{"compound": "ordered Ga0.2In0.8As0.1P0.3Sb0.6", "space_group": "Pm", "method": "PET-MAD-S 1.6 (machine-learned potential)", "VRH shear modulus G [GPa]": 23.91, "E_Hill [GPa]": 61.85, "highest Γ-point phonon frequency of the simulation cell [cm-1]": 309.1, "enthalpy of mixing ΔH_mix from the R3m end members GaIn4As2Sb3 and GaIn4P2Sb3 [meV per atom]": 0.117, "ν_VRH": 0.293, "H_V (empirical estimate) [GPa]": 3.610}
{"compound": "ordered Mg0.5Cd0.5Te0.5S0.5", "space_group": "Cm", "method": "DFT (PBEsol)", "VRH shear modulus G [GPa]": 14.64, "E_Hill [GPa]": 39.81, "enthalpy of mixing ΔH_mix from the Cm end members MgCdTe2 and MgCdS2 [meV per atom]": 47.38, "ν_VRH": 0.360, "speed of sound (longitudinal, polycrystalline) [km/s]": 3.925, "polycrystalline shear wave velocity [km/s]": 1.837}
{"compound": "Ba3Al4", "space_group": "Immm", "method": "PET-MAD-S 1.6 (machine-learned potential)", "VRH shear modulus G [GPa]": 14.86, "E_Hill [GPa]": 37.60, "ν_VRH": 0.265, "speed of sound (longitudinal, polycrystalline) [km/s]": 3.638, "polycrystalline shear wave velocity [km/s]": 2.057, "θ_D from the mean sound velocity [K]": 208.0}
{"compound": "Pd4AuCu", "space_group": "P4/mmm", "method": "EAM (force field)", "VRH shear modulus G [GPa]": 42.12, "E_Hill [GPa]": 116.9, "elastic tensor component C11 [GPa]": 242.3, "elastic tensor component C12 [GPa]": 121.8, "elastic tensor component C13 [GPa]": 158.9, "elastic tensor component C33 [GPa]": 194.0}
{"compound": "RhCu2In", "space_group": "I-4m2", "method": "MACE-MPA-0 (machine-learned potential)", "VRH shear modulus G [GPa]": 40.56, "E_Hill [GPa]": 110.0, "elastic tensor component C11 [GPa]": 154.8, "elastic tensor component C12 [GPa]": 112.1, "elastic tensor component C13 [GPa]": 113.6, "elastic tensor component C33 [GPa]": 151.4}
{"compound": "Sr3GaO", "space_group": "Pm-3m", "method": "MACE-MPA-0 (machine-learned potential)", "VRH shear modulus G [GPa]": 26.38, "E_Hill [GPa]": 63.86, "elastic tensor component C11 [GPa]": 62.32, "elastic tensor component C12 [GPa]": 23.94, "elastic tensor component C44 [GPa]": 32.66, "ν_VRH": 0.210}
{"compound": "K2CuSb", "space_group": "Cmcm", "method": "SevenNet-l3i5 (machine-learned potential)", "VRH shear modulus G [GPa]": 6.95, "E_Hill [GPa]": 18.21, "ν_VRH": 0.309, "speed of sound (longitudinal, polycrystalline) [km/s]": 2.766, "polycrystalline shear wave velocity [km/s]": 1.453, "θ_D from the mean sound velocity [K]": 150.5}
{"compound": "ordered Hf2.5Zr0.5Ir2Cu", "space_group": "C2/m", "method": "SevenNet-0 (machine-learned potential)", "remark": "doubtful: it relaxed to a cell whose proportions differ from the given one's by over 8%", "VRH shear modulus G [GPa]": 20.80, "E_Hill [GPa]": 59.77, "highest Γ-point phonon frequency of the simulation cell [cm-1]": 174.9, "ν_VRH": 0.437, "speed of sound (longitudinal, polycrystalline) [km/s]": 3.551, "polycrystalline shear wave velocity [km/s]": 1.188}
{"compound": "Li3AlGa2S6", "space_group": "Cm", "method": "SevenNet-l3i5 (machine-learned potential)", "VRH shear modulus G [GPa]": 12.17, "E_Hill [GPa]": 34.07, "highest Γ-point phonon frequency of the simulation cell [cm-1]": 440.7, "enthalpy of mixing ΔH_mix from the R3m end members LiAlS2 and LiGaS2 [meV per atom]": -2.872, "ν_VRH": 0.400, "speed of sound (longitudinal, polycrystalline) [km/s]": 5.021}
{"compound": "Ti5Pd", "space_group": "Cmmm", "method": "EAM (force field)", "VRH shear modulus G [GPa]": 29.73, "E_Hill [GPa]": 82.69, "ν_VRH": 0.391}
{"compound": "HfZr5Ru4", "space_group": "P4/mmm", "method": "PET-OMAD-S (machine-learned potential)", "VRH shear modulus G [GPa]": 64.89, "E_Hill [GPa]": 170.0, "elastic tensor component C11 [GPa]": 282.3, "elastic tensor component C12 [GPa]": 91.04, "elastic tensor component C13 [GPa]": 94.05, "elastic tensor component C33 [GPa]": 224.3}
{"compound": "Mg2Pd2Ag3Au9", "space_group": "C2", "method": "PET-OMat-S (machine-learned potential)", "VRH shear modulus G [GPa]": 26.35, "E_Hill [GPa]": 73.46, "highest Γ-point phonon frequency of the simulation cell [cm-1]": 239.2, "enthalpy of mixing ΔH_mix from the I4/mmm end members MgPdAu6 and MgPdAg6 [meV per atom]": -15.00, "ν_VRH": 0.394, "speed of sound (longitudinal, polycrystalline) [km/s]": 3.277}
{"compound": "Hf3PtSe8", "space_group": "C2/m", "method": "rVV10", "VRH shear modulus G [GPa]": 17.90, "E_Hill [GPa]": 45.73, "ν_VRH": 0.278}
{"compound": "AuHgS", "space_group": "C2/m", "method": "MACE-MPA-0 (machine-learned potential)", "VRH shear modulus G [GPa]": 8.21, "E_Hill [GPa]": 22.26, "ν_VRH": 0.356, "speed of sound (longitudinal, polycrystalline) [km/s]": 2.022, "polycrystalline shear wave velocity [km/s]": 0.956, "θ_D from the mean sound velocity [K]": 107.5}
{"compound": "TiHfZr7", "space_group": "P-6m2", "method": "PET-OMAD-S (machine-learned potential)", "VRH shear modulus G [GPa]": 38.05, "E_Hill [GPa]": 101.0, "highest Γ-point phonon frequency of the simulation cell [cm-1]": 180.8, "enthalpy of mixing ΔH_mix from the P6/mmm end members TiZr8 and TiHf8 [meV per atom]": -10.23, "ν_VRH": 0.326, "speed of sound (longitudinal, polycrystalline) [km/s]": 4.454}
{"compound": "Cu4Cd2SiGeSe4Te4", "space_group": "P1", "method": "PET-MAD-S 1.6 (machine-learned potential)", "VRH shear modulus G [GPa]": 21.61, "E_Hill [GPa]": 57.37, "highest Γ-point phonon frequency of the simulation cell [cm-1]": 372.9, "enthalpy of mixing ΔH_mix from the C2 end members Cu2CdSiSe2Te2 and Cu2CdGeSe2Te2 [meV per atom]": 0.836, "ν_VRH": 0.328, "speed of sound (longitudinal, polycrystalline) [km/s]": 3.832}